DFT results

With PBEsol, we obtain for Cl substituting for Ni at the Σ5 (210)[001] symmetric tilt grain boundary in fluorite NiSi2 (one solute atom per 1.30 nm²) (remark: not checked against measurements; a lower, rearranged form isn't counted; the cut leaves faces that lie above the crystal's plain ones) a Rice-Wang change in work of separation per solute atom, solute left in its as-cleaved position (negative if embrittling) of -2.50 eV. Calculations on antipolar orthorhombic (Pbca) HfO2 with uncompensated vacancies on 1.56% of the O sites (clamped to the polar phase's (001) plane at +2% biaxial strain, in its own lowest orientation, Hf32O63 cell) with r²SCAN+rVV10 yield an effective coordination of Hf atoms of 6.7, an average bond distance of Hf to its bonded neighbors of 2.146 Å, an effective coordination of O atoms of 3.4 and an average bond distance of O to its bonded neighbors of 2.144 Å. With HSE06 on r²SCAN geometries, we obtain for an O atom (bonded to 3 In and 1 Ga at 2.13 to 2.27 Å) in amorphous multicomponent oxide with In, Ga and Zn cations in a mole ratio of 3:1:1 (sample 2, generated by quenching, no defect introduced) (remark: such values missed their lab check; a learned potential made the glass) a C_Q(¹⁷O) of 2.10 MHz. Calculations on ZrO2:Ge in the polar orthorhombic phase at 6.25% cation substitution, the dopants filling adjacent (010) cation planes in turn (unstressed, Zr30Ge2O64 simulation cell, polarization switching of 32 f.u. along the lowest unconstrained path identified) with LDA (remark: not checked against measurements; the path passes a structure below both polar states) yield a switching barrier Eb of 1.0 meV per formula unit. Calculations on a defect pair of a nitrogen vacancy defect and a hydrogen interstitial (v_N–H_i) in sinoite (Si2N2O) (charge +1, spin 1/2, about C1 symmetry, nucleus: Si with 1 O at 1.66 Å and 3 N at 1.71 to 1.72 Å, 3.1 Å from the atom with the most spin) with HSE06 (remark: this charge is never the stable one; the isotropic part lacks core polarization) yield an isotropic HFCC of ²⁹Si of -15.3 MHz and a silicon-29 dipolar hyperfine coupling constant (A∥ − A_iso)/2 of -1.46 MHz. With optB88-vdW on rev-vdW-DF2 geometries, we obtain for an ordered monolayer of the phosphonic acid C10H6F17O3P (R-PO(OH)2 → RPO3* + H2, R = 1H,1H,2H,2H-perfluorodecyl) on bare Cu(111) (remark: this kind of calculation missed its lab check) a SAM packing density with the lowest energy per adsorbate (2.6 vs 3.04 vs 3.64) of 3.64 molecules/nm². Calculations on the reaction Ru(cymene)(chd) → Ru(cymene)* + chd (Ru(cymene)(chd) = (1,3-cyclohexadiene)(p-cymene)ruthenium) on a-Al2O3 (7.2 OH/nm²) (in-plane cell area 1.11 nm²) with rev-vdW-DF2//r²SCAN+rVV10 (remark: not checked against measurements; one patch of a glass that a learned potential made; the adsorbed product is no minimum; the slab has a lower form) yield a reaction energy from the separated reactants to the adsorbed products of 1.75 eV. Calculations on an O atom (bonded to C, and to Si of the surface) of intact adsorbed EtCOOH on bare Si(100), with buckled dimers (p(2×2)) (coverage 0.85 per nm²) with r²SCAN on r²SCAN+rVV10 geometries yield a net Bader charge of the oxygen atom in the ground state of -1.34 e, an O Bader charge (core-hole state, incl. hole charge) of -0.80 e and a ΔN_Bader of the adsorbate (core-hole state minus ground state, overestimates charge transfer) of 0.37. Calculations on an O atom (bonded to 3 In and 1 Zn; 2.61 Å from the defect) at an O vacancy (charge 0; the missing O was bonded to 3 In and 1 Zn; nearest metals In at 1.7 Å, Zn at 1.8 Å, In at 2.2 Å, In at 3.0 Å and In at 3.3 Å) in amorphous In-Zn-O with In:Zn = 2:1 with LAK on r²SCAN geometries (remark: such values missed their lab check; a learned potential made the glass; it may ionize in a larger cell) yield a C_Q(¹⁷O) of 1.77 MHz. Calculations on H2(ads) → 2 H(ads) on Rh(111) with 9.9 preadsorbed O atoms per nm² (slab cell with a surface area of 1.01 nm²) with rev-vdW-DF2 (remark: this method missed its lab check on clean surfaces' barriers; the layer rearranges into a higher form than its reference, and a lower one may exist; the search may have missed a lower arrangement of the layer; getting through the layer probably has a higher barrier; it binds differently on the clean surface) yield a transition-state energy relative to that on the clean surface, both referenced to the gas phase of 0.81 eV. With B3LYP-D4/C-PCM, we obtain for the third transition state in the aqueous cleavage of the Si-Ge bond of Si(GeH3)(OH)2-GeH3 (a cluster model of SiGe) by water (3 further explicit waters, in pure water, associative path; at this point: H transfer) a r(Si–Ge_leaving) of 4.571 Å and an unsigned wavenumber of the imaginary mode of 728 cm-1. Calculations on the dissociation of MoOI2* into MoI2* and O* on Si-terminated hexagonal MoSi2(10-11) with rev-vdW-DF2 (remark: this method missed its lab check) yield a forward activation barrier from the adsorbed reactant of 0.90 eV. With HSE06 on r²SCAN geometries, we obtain for an In atom (bonded to 6 O; 3.02 Å from the defect) at an O vacancy holding two H (charge +2; as one H on metal and a hydroxyl; the missing O was bonded to 1 Ga and 3 Zn; nearest metals Zn at 1.8 Å, Zn at 1.9 Å, Zn at 2.1 Å, Ga at 2.4 Å and In at 3.4 Å) in amorphous In-Ga-Zn oxide (In:Ga:Zn = 1:2:1) (remark: such values missed their lab check, which had only other elements; a learned potential made the glass) a ¹¹⁵In C_Q of 271 MHz. Calculations on layered hexagonal AlN alloyed with Mg and Ta (16.7% and 8.33% of the cation sublattice, respectively), flat layers imposed (epitaxial constraint: wurtzite-phase (0001), biaxial strain +2%, single quasirandom configuration, Al36Mg8Ta4N48) with r²SCAN+rVV10 (remark: not checked against measurements) yield a total energy relative to the wurtzite-structure film of 181.0 meV per formula unit. With ωB97M-V/SMD//B3LYP-D4 with no outer waters, we obtain for aqueous [MoO2(C4H3O6)(OH)(H2O)]²⁻ (distorted octahedral, singlet, ligand bound by 1 alcohol O and 1 carboxyl O, protonated at alcohol O; ligand, in any protonation state: L-tartrate) an ε_HOMO of -9.681 eV, an energy of the lowest unoccupied molecular orbital (which may be diffuse) of 0.411 eV, a ΔG_solv (implicit solvent) of -751.7 kJ mol⁻¹ and a dipole moment relative to the centre of mass of 11.38 D. With r²SCAN+rVV10, we obtain for the band of the Si-C stretch of CH3 bonded to Si (mixed with the skeletal bend at Si bonded to C and three N; the higher in wavenumber of 2 such; one mode per cell) at the reacting site after the step N-H* + SiMe2(NMe2)2 → N-SiMe(NMe2)2* + CH4 on β-Si3N4(0001) functionalized with NH2 at 6.0/nm² and NH at 6.0/nm² (1.5 nm² per periodic cell) (remark: the product may have lower forms) an average length of the bonds undergoing the stretching vibration of 1.871 Å, an interatomic force constant along the bond axis, from the Cartesian Hessian of 14.3 eV/Å² and a portion of the band attributable to the stated motion of 27 %.